Calculated properties

fluorinated rutile SnO2(110), with 4.7 terminal F and 4.7 bridging F per nm², recoil ejection of O from the surface, 1.29 nm² slab at 0 K, O launched at 9.171 eV along the outward normal from 2.02 Å below the top atom, 3 bonds to substrate Sn, single run
functional: r2SCAN molecular dynamics
vertical rise Δz of O at 5.19 fs: 0.54 Å
vertical rise Δz of O at 10.84 fs: 1.07 Å
vertical rise Δz of O at 16.76 fs: 1.51 Å
vertical rise Δz of O at 27.05 fs: 2.02 Å
vertical rise Δz of O at 40.04 fs: 2.52 Å
vertical rise Δz of O at 54.34 fs: 3.00 Å